DFT-PBE predicts that LiCuO (#139) (shear strain of +1.12% between the [110] and [001] directions) has a hole effective mass m$_{h}$* harmonically averaged over directions of 3.164 m_e, a strain energy of 0.107 meV/atom and a shearing stress of 0.266 GPa.
DFT-r2SCAN gives Pb$_{8}$Cd$_{2}$S$_{5}$Te$_{5}$ (#8) (+2% strain applied along the [100] axis) (remark: doubtful) a hole effective mass m$_{h}$* harmonically averaged over directions of 0.558 m_e.
DFT-r2SCAN gives BaPbHfZrO$_{6}$ (#47) (+2% strain applied along the [010] axis) (remark: doubtful) a hole effective mass m$_{h}$* harmonically averaged over directions of 1.563 m_e.
vdW-DF-cx gives BiTaO$_{4}$ (#65) a hole effective mass m$_{h}$* harmonically averaged over directions of 0.408 m_e.
DFT-PBE gives CuCo4AlSe8 (F-43m) (-0.5% uniaxial strain along [111]) (remark: doubtful: the gap is so narrow that the bands may be inverted) a hole effective mass m$_{h}$* harmonically averaged over directions of 0.747 m_e.
DFT-PBE gives Ga$_{2}$AlAs$_{3}$ (#8) (-0.5% strain applied along the [100] axis) a hole effective mass m$_{h}$* harmonically averaged over directions of 0.095 m_e, a strain energy of 0.197 meV/atom and a stress along the uniaxial loading direction (positive for tension) of -0.519 GPa.
DFT (LDA) predicts that BaCaTi$_{2}$O$_{6}$ (#38) ((001) plane strained biaxially by -1.5%) (remark: doubtful) has a hole effective mass m$_{h}$* harmonically averaged over directions of 1.292 m_e.
DFT-PBEsol predicts that GeSiO$_{4}$ (#4) ((001) plane strained biaxially by +1.6%) (remark: doubtful) has a hole effective mass m$_{h}$* harmonically averaged over directions of 2.801 m_e.
DFT-PBEsol predicts that ScCu$_{2}$GaO$_{4}$ (#149) (+3% equibiaxial strain in (0001), other strain components zero) has a hole effective mass m$_{h}$* harmonically averaged over directions of 2.924 m_e, a strain energy of 17.58 meV/atom and a half-trace of the in-plane stress tensor (compression negative) of 7.837 GPa.
DFT-PBE gives Pb$_{6}$SnSe$_{7}$ (#148) (remark: doubtful: the gap is so narrow that the bands may be inverted) a hole effective mass m$_{h}$* harmonically averaged over directions of 0.106 m_e.
DFT-PBE predicts that Pb$_{3}$Zr$_{2}$TiO$_{9}$ (#38) ((100) plane strained biaxially by -3%) (remark: doubtful) has a hole effective mass m$_{h}$* harmonically averaged over directions of 0.759 m_e.
AM05 gives Ba2CaTi3O9 (Cmmm) a hole effective mass m$_{h}$* harmonically averaged over directions of 1.113 m_e.
DFT-PBEsol predicts that BiInS$_{2}$Te (#44) has a hole effective mass m$_{h}$* harmonically averaged over directions of 1.327 m_e.
DFT (LDA) predicts that TaVO$_{5}$ (#10) (at p = 5 GPa) (remark: doubtful) has a hole effective mass m$_{h}$* harmonically averaged over directions of 1.950 m_e.
DFT (LDA) gives Mg$_{3}$SSe$_{2}$ (#187) a hole effective mass m$_{h}$* harmonically averaged over directions of 0.567 m_e.
DFT-r2SCAN predicts that B5AlP4As2 (Cm) has a hole effective mass m$_{h}$* harmonically averaged over directions of 0.246 m_e.
DFT-PBEsol gives a sheet of GeSe a hole effective mass m$_{h}$* harmonically averaged over directions of 0.119 m_e.
DFT-PBEsol predicts that rock-salt MgSe (Fm-3m) has a hole effective mass m$_{h}$* harmonically averaged over directions of 0.344 m_e.
DFT-PBEsol gives PbCdTe$_{2}$ (#31) (remark: doubtful) a hole effective mass m$_{h}$* harmonically averaged over directions of 0.353 m_e.
DFT (LDA) predicts that ordered In0.5Ga0.5AlO3 (R3, #146) has a hole effective mass m$_{h}$* harmonically averaged over directions of 1.800 m_e.
DFT-PBE gives Mg$_{3}$CdZn$_{4}$O$_{8}$ (#6) a hole effective mass m$_{h}$* harmonically averaged over directions of 0.797 m_e.
DFT-PBE gives H$_{4}$PF (#186) (remark: doubtful) a hole effective mass m$_{h}$* harmonically averaged over directions of 5.550 m_e.
DFT (LDA) predicts that BeCd2ZnSe4 (Pmm2) has a hole effective mass m$_{h}$* harmonically averaged over directions of 0.213 m_e.
DFT-PBEsol predicts that Mg$_{2}$GaAl$_{3}$O$_{8}$ (#8) (+1.2% strain applied along the [010] axis) has a hole effective mass m$_{h}$* harmonically averaged over directions of 1.181 m_e, a strain energy of 0.631 meV/atom and a stress along the uniaxial loading direction (positive for tension) of 1.808 GPa.
optB88-vdW predicts that AlB$_{2}$N$_{3}$ (#36) (at p = 4 GPa) (remark: doubtful) has a hole effective mass m$_{h}$* harmonically averaged over directions of 1.114 m_e.
DFT-r2SCAN predicts that Y2Al3B3N8 (Pm) has a hole effective mass m$_{h}$* harmonically averaged over directions of 1.525 m_e.
DFT-PBEsol predicts that Sc$_{2}$GaAlO$_{6}$ (#187) (+1.6% strain applied along the [0001] axis) has a hole effective mass m$_{h}$* harmonically averaged over directions of 1.185 m_e, a strain energy of 1.617 meV/atom and a stress along the uniaxial loading direction (positive for tension) of 3.337 GPa.
DFT-PBEsol gives Zn$_{2}$SSe (#8) a hole effective mass m$_{h}$* harmonically averaged over directions of 0.363 m_e.
DFT-PBE predicts that InGa$_{3}$P$_{4}$ (#8) has a hole effective mass m$_{h}$* harmonically averaged over directions of 0.167 m_e.
DFT-r2SCAN gives Li$_{6}$NBr$_{3}$ (#87) a hole effective mass m$_{h}$* harmonically averaged over directions of 2.688 m_e.
DFT-r2SCAN gives BaAl2TiO6 (P4/mmm) a hole effective mass m$_{h}$* harmonically averaged over directions of 1.921 m_e.
DFT-PBE gives MgCd$_{2}$SeTe$_{2}$ (#8) a hole effective mass m$_{h}$* harmonically averaged over directions of 0.206 m_e.